As5 Ba4 Sn2 in P2/m, #10 by HSE06 → computed bandgap 0.0 eV
ordered Bi₂Se₁.₅Te₁.₅ in R3m, #160 by LDA → V/N 30 Å^3/atom
Pt1 S3 Sn1 Te1 in P3m1, #156, +1.6% [112̄0] uniaxial strain, lateral dimensions fixed by HSE06 → average DOS within approximately ±0.2 eV of the Fermi level 0.146 states/eV per atom
Al1 C2 V4 Zn1 in P6̄m2, #187, +3% [11̄00] uniaxial strain, lateral dimensions fixed by OFR2 → average DOS within approximately ±0.2 eV of the Fermi level 0.598 states/eV per atom